First-principles data

With LDA (VWN), we obtain for CaAuB (No. 187) (remark: doubtful) an average vF of 5.498 10⁵ m/s.

With PET-OMAD-S (machine-learned potential), we obtain for InAl2Sb3 (Pmn21) a bulk modulus of 48 GPa.